DFT results

crystal	symmetry	method	electronic DOS in a window of about ±0.4 eV centered on the Fermi energy [states/eV per atom]	maximum site-projected spin moment [Bohr magnetons]
PdNi3	P4/mmm	PBE+rVV10L	1.554	0.726